Compound	Case	Theory	Result
single H atom on a freestanding 1H-MoS2 monolayer with one S vacancy in the top surface	at the TS for diffusion through the layer	r2SCAN+rVV10	height above the mid-plane of the sheet -1.41 angstrom; net atomic charge of H from Bader analysis 0.02 e; magnetic moment on H within the projector augmented-wave sphere 0.00 μB; distance from the guest H to the nearest S atom in the sheet 1.46 angstrom; distance from the guest H to the nearest Mo atom in the sheet 1.92 angstrom; maximum atomic displacement in the sheet 0.20 angstrom
one N atom on free-standing single-layer 1H-MoS2 bearing one top-face O-for-S substitution	from-below landing configuration	r2SCAN+rVV10	height above the mid-plane of the sheet -3.20 angstrom; net atomic charge of N from Bader analysis -0.96 e; magnetic moment on N within the projector augmented-wave sphere 0.49 μB; distance from the guest N to the nearest S atom in the sheet 1.52 angstrom; maximum atomic displacement in the sheet 0.06 angstrom; net spin magnetic moment μs 1 μB